Compound	Case	Method	Density of electronic states g(E) within roughly 0.4 eV on either side of the Fermi level [states/eV per atom]
SnTiSe4	sheet	DFT-PBEsol	0.287